Simulation summary

RPBE on r2SCAN geometries gives an P atom occupying an Ta site in amorphous Ru₃₇Ta₃₇N₂₆ (mean of the per-site values) (remark: not checked against measurements; a learned potential made the glass; only 1 site gave a value; sites were chosen for an easy hop of the host's atom) an Eb(solute–V_Ta), neighbouring pair, positive for attraction of -0.04 eV and a migration barrier into a neighboring Ta vacancy of 1.43 eV.

RPBE on r2SCAN geometries predicts that Pt on Ta's site in amorphous Ni50Ta50 (mean over sites) (remark: not checked against measurements; a learned potential made the glass; only 2 sites gave a value; sites were chosen for an easy hop of the host's atom) has an Eb(solute–V_Ta), neighbouring pair, positive for attraction of -0.20 eV and a migration barrier into a neighboring Ta vacancy of 0.61 eV.